When Sr2Ir2ZnGa in Ibam, no. 72 is calculated with r2SCAN, the Vzz at the Sr nucleus is -0.96 ×10²¹ V/m², the EFG asymmetry parameter η at the Sr site is 0.22, the absolute value of eQV_zz/h at the strontium nucleus is 7.10 MHz, the highest nuclear quadrupole resonance frequency of strontium is 1.18 MHz, the Vzz at the Zn nucleus is 1.33 ×10²¹ V/m² and the EFG asymmetry parameter η at the Zn site is 0.16.
When Sc8Te in I4/mmm, no. 139 is calculated with r2SCAN, the ΔEf is -0.17 eV per atom.
When NiPdAu in P4/nmm, no. 129 is calculated with r2SCAN, the ε1 at 633 nm is -11 and the absorptive part ε2 of the complex permittivity for 633 nm light is 17.
When Pd3AuSn in Cmcm, no. 63 is calculated with r2SCAN, the Vzz at the Sn nucleus is -10.4 ×10²¹ V/m² and the EFG asymmetry parameter η at the Sn site is 0.61.